Calculated properties

With the RPA on the rivals' mixture (on r²SCAN's orbitals), we obtain for Sn4Se4I [I4/m] an energy above the mixture of competing phases (RPA) of 72 meV atom⁻¹.

With the RPA on the rivals' mixture (on r²SCAN's orbitals), we obtain for ZrSnSe4 [Imm2] an energy above the mixture of competing phases (RPA) of 41 meV atom⁻¹.

Calculations on NbSi [Cmcm] with the RPA on the rivals' mixture (on r²SCAN's orbitals) yield an energy above the mixture of competing phases (RPA) of 63 meV atom⁻¹.

Calculations on Hf3SnO8 [P2] with the RPA on the rivals' mixture (on r²SCAN's orbitals) yield an energy above the mixture of competing phases (RPA) of 27 meV atom⁻¹.